Calculated properties

An O vacancy (3.9 Å into the amorphous ZrO2 from the electrode's outer plane; nearest its centre are O at 0.6 Å, Zr at 1.9 Å and Zr at 2.1 Å) in a stack of sandwich of non-crystalline ZrO2 between TiN(001) slabs (oxygen content raised by 5.2 atoms per nm²) was studied in PBEsol on r2SCAN geometries (remark: atoms' shifts narrowly missed their lab check; one small model of the interface; includes a wider rearrangement of the stack; atoms move off their sites; the defect has rebonded away from its first site), where its defect-induced O 1s core-level binding-energy shift without final-state effects, for an individual atom 3.5 Å from the defect centre equals -0.18 eV, its defect-induced Zr 3d core-level binding-energy shift without final-state effects, for an individual atom 3.5 Å from the defect centre equals 0.18 eV, its defect-induced Zr 3d core-level binding-energy shift without final-state effects, for an individual atom 3.6 Å from the defect centre equals -0.32 eV and its defect-induced O 1s core-level binding-energy shift without final-state effects, for an individual atom 3.6 Å from the defect centre equals 0.29 eV.